Computed values

| Formula | Space group | Case | Theory | Result |
|---|---|---|---|---|
| CuAu-ordered copper aluminum selenide | No. 115 | Zn at the Cu position (Zn_Cu), substituted fraction x = 1/8 | r2SCAN+D3(BJ) | lattice constant a 3.939 Å; lattice constant c 5.523 Å; mean distance from the doped site to its 8 nearest neighbours 2.683 Å; change in volume per atom 1.573 % |
| Sn2Ge5 | Cm | As substituting for Ge (site 3 of 10), 1 in 30 | r2SCAN | lattice constant a 7.301 Å; lattice constant b 4.207 Å; lattice constant c 24.25 Å; mean distance from the doped site to its 4 nearest neighbours 2.623 Å; change in volume per atom 0.589 % |